Simulation summary

Calculations on La(Zr)–Hf(Zr) in monoclinic ZrO2 [P2_1/c, #14] (charge 0, spin 1/2, about C1 symmetry, nucleus: Zr with 7 O at 2.01 to 2.35 Å, 2.12 Å from the atom with the most spin) with r2SCAN on HSE06 geometries (remark: a lower, rearranged state exists) yield a ⁹¹Zr quadrupole coupling constant CQ of -43.2 MHz and a net unpaired spin inside the atomic Voronoi polyhedron of -0.013 electrons. Calculations on F(O)–F(O) in HfZrO4 [Pc, #7] (polar orthorhombic phase, Hf and Zr in alternate (001) planes, charge -1, spin 1/2, on the O site with 1 Hf and 2 Zr at a mean 2.11 Å and the O site with 1 Hf and 2 Zr at a mean 2.11 Å, about C1 symmetry, nucleus: Zr with 6 O at 2.09 to 2.55 Å and 1 F at 2.14 Å, 3.31 Å from the atom with the most spin) with PBEsol on HSE06 geometries (remark: not checked against measurements; this charge is never the stable one) yield a ⁹¹Zr quadrupole coupling constant CQ of 34.6 MHz.